compound  space group  system  method  remark  result  measured
cubic YScIrNi(110) surface  F-43m  film 4.6 angstroms in thickness  r2SCAN  -  work function 3.07 eV  -
Pt7Ni  Fm-3m  -  TM  -  density of states N(E) averaged over approximately E_F ± 0.4 eV 1.351 states/eV per atom; spin polarisation near the Fermi level -24.63 %; max. atomic spin moment m_s 1.004 Bohr magnetons  -
monoclinic Zr8C3N2  C2/m  neutral C vacancy (site 1 of 2), relative to the pure elements, supercell of 26 atoms  GAM  doubtful: it includes the strain energy of another functional's geometry  E_form 1.01 eV  -
rhombohedral Sc2Ni3Cu3  R32  -  PET-OMat-S (machine-learned potential)  -  atomic volume 13.7 A^3/atom  -
cubic FeNi2O4  Fd-3m  -  PBEsol  doubtful  spin polarisation near the Fermi level -52.74 %; max. atomic spin moment m_s 3.367 Bohr magnetons  -
monoclinic InGa2P3(100) surface  C2/m  film 6.0 angstroms in thickness  HSE06  -  CBM depth below vacuum 3.80 eV  -
NiAs-type magnesium telluride  -  Ta on the Mg site, 1 of 36 replaced  AM05  doubtful: the moment doesn't fit the electron count, so bands are partly filled on this k-mesh  calculated largest eigenvalue gap in the neighborhood of the Fermi level 0.472 eV; calculated energy gap between occupied and unoccupied states 0.000 eV  undoped MgTe (phase not stated): band gap 3.49 eV
HfMn2P2  -  (100) surface slab, ~8 Å thick, indexed on the ordered crystal's axes, outermost Mn replaced by Cr  PBEsol  -  work function 4.34 eV  -